First-principles data

CsRb4Br5 (space group Immm) by PET-MAD-S 1.6 (machine-learned potential) -> lowest optical phonon at the zone centre (negative if imaginary) 28.59 cm⁻¹
La2PbSnO6 (space group R3, #146) by DFT-PBEsol -> volume 16.0 Å³ per atom
YScInN3 (space group P4/nmm) by DFT (r2SCAN) -> hole mass (harmonic mean over directions) 0.410 m_e
SnSO (space group Imma, #74) by MACE-MPA-0 (machine-learned potential) -> bulk modulus 51 GPa
InGaSTe (space group P-3m1), sheet, 3 layers by HSE06+D3 -> computed smallest direct gap 0.618 eV
Ba3NiN2O (space group P4/mmm, #123), neutral barium self-interstitial (Ba_i), 28-atom simulation cell by DFT (r2SCAN) -> net spin moment of the cell 6 μB, largest spin moment on one atom 1.029 μB
ScSbNi2O6 (space group R3), Ge substituting for Ni (site 2 of 2), 1 in 8 by DFT (r2SCAN) -> net spin moment of the cell 2 μB, largest spin moment on one atom 1.631 μB
SrSn2Se3, film with its surfaces parallel to the (010) planes, ~11 Å thick, indexed on the ordered crystal's axes, outermost Se replaced by S by hybrid DFT (HSE06) -> electron affinity 3.11 eV
LaTe2S (space group Cmcm, #63), freestanding sheet, 1-layer by r2SCAN+D3(BJ) -> formation energy -1.46 eV per atom
Hf3S4Te2 (space group P3m1, #156), zirconium incorporated on the hafnium sublattice (ZrHf) (site 2 of 3), sublattice concentration 1/12 by PET-OMat-S (machine-learned potential) (remark: doubtful: it includes the strain energy of another functional's geometry) -> substitution energy 0.05 eV
BaIn2O4 (space group Fd-3m, #227), neutral vacant barium site (VBa), pure-element reservoirs, 28-atom supercell by MACE-MPA-0 (machine-learned potential) -> formation energy 7.07 eV
TlHfS2F (space group P21/m, #11) by HSE12 (remark: doubtful) -> hole mass (harmonic mean over directions) 0.591 m_e
Ru2Pt5AgAl7 (space group Cm, #8), neutral vacant ruthenium site (VRu) (site 1 of 2), 45-atom simulation cell by hybrid DFT (HSE06) -> density of states within about 0.4 eV of the Fermi level 0.417 states/eV per atom
K2NaScF6, film with its surfaces parallel to the (100) planes, thickness ≈ 12 Å, Cl substituted for the outermost F by HISS -> ionization energy 8.99 eV
AgSbH4F2 (space group I4/mmm) by DFT-PBEsol -> density of states within about 0.4 eV of the Fermi level 0.088 states/eV per atom
YPdGa (space group Pnma, #62), (001) surface, film 11.3 angstroms in thickness by r2SCAN+SOC (remark: doubtful: it includes the strain energy of another functional's geometry) -> surface energy 1.58 J/m²
CaSn2S3 (space group I4/mmm) by PET-OMAD-S (machine-learned potential) -> volume 23.4 Å³ per atom
Fe8Sn (space group I4/mmm, #139), (001) surface, film 7.1 angstroms in thickness by HISS (remark: doubtful: it includes the strain energy of another functional's geometry) -> surface energy -0.57 J/m²
MgHg2ZnSe4 (space group I-42m) by PET-OMat-S (machine-learned potential) -> shear modulus (Hill average) 17.25 GPa, Young's modulus (Hill average) 45.89 GPa, elastic constant C11 59.48 GPa, elastic constant C12 38.33 GPa, elastic constant C13 38.37 GPa, elastic constant C33 56.89 GPa
In2Al3Ga3Te4S4 (space group Cm) by HSE06+D3 -> volume 27.4 Å³ per atom
B5P2AsSb2 (space group Imm2, #44), (010) surface, film 5.1 angstroms in thickness by DFT-PBEsol (remark: doubtful: the cells may differ in a second way, such as a distortion that only some of them made, so their differences needn't come from the stated change) -> surface energy 1.51 J/m²
Li3PS4 (space group Pmn21), N substituting for S (site 2 of 3), 1 in 16 by hybrid DFT (HSE06) -> computed widest gap near the Fermi level 2.363 eV, computed gap between filled and empty levels 1.461 eV, net spin moment of the cell 1 μB, largest spin moment on one atom 0.505 μB
Ba5Nb4O15 (space group P-3m1, #164), antimony incorporated on the niobium sublattice (SbNb) (3-fold site), sublattice concentration 1/4 by SCAN+rVV10 -> substitution energy 5.79 eV
BaSr2O3 (space group Immm, #71), (100) surface, film 5.5 angstroms in thickness by hybrid DFT (HSE06) -> electron affinity 1.36 eV
CuAg3Al4O8 (space group R-3m) by DFT-PBEsol -> hole mass (harmonic mean over directions) 0.906 m_e, shear modulus (Hill average) 68.84 GPa, Young's modulus (Hill average) 182.3 GPa, elastic constant C11 299.1 GPa, elastic constant C12 83.33 GPa, elastic constant C13 79.16 GPa
H4NI (space group P4/nmm, #129) by rev-vdW-DF2 -> bulk modulus 12 GPa; vs experiment: H4NI (8-coordinate, Pm-3m): bulk modulus = 18.8 GPa (8-coordinate polymorph)
TaNb7P8 (space group Amm2, #38) by DFT (r2SCAN) -> lattice constant a 3.335 Å, lattice constant b 6.667 Å, lattice constant c 22.89 Å
SrVNiAs2 (space group I-4m2, #119), neutral vacant nickel site (Va_Ni), pure-element reservoirs, 25-atom supercell by PET-OMat-S (machine-learned potential) -> formation energy 1.25 eV
HgZn4S2Te3 (space group Cm, #8) by DFT (r2SCAN) -> formation energy -0.58 eV per atom
Al2SnWO8 (space group Cm, #8) by hybrid DFT (HSE06) -> lattice constant a 12.16 Å, lattice constant b 3.773 Å, lattice constant c 6.454 Å
Al4NP3 (space group Amm2, #38), neutral vacant nitrogen site (VN), 32-atom simulation cell by hybrid DFT (HSE06) -> computed widest gap near the Fermi level 0.852 eV, computed gap between filled and empty levels 0.000 eV
TaVB4 (space group P6/mmm, #191), (11-20) surface, film 9.1 angstroms in thickness by optPBE-vdW -> density of states within about 0.2 eV of the Fermi level 0.389 states/eV per atom